tetragonal LiAgGa2S4 [I-4] / r2SCAN+rVV10 / ΔEf: -0.91 eV per atom
monoclinic Pd5B [P21/c] / DFT (PBEsol) / G-modulus: 49 GPa / elastic modulus (E): 135 GPa
BaGdAgTe3 [Cmcm] / r2SCAN+rVV10 / density ρ: 6.72 g cm⁻³ / energy relative to the most stable decomposition products: -41 meV per atom / crystal binding energy relative to isolated atoms: 4.35 eV per atom
La3GaO6 [Cmc21] / r2SCANh / computed band-gap energy: 5.31 eV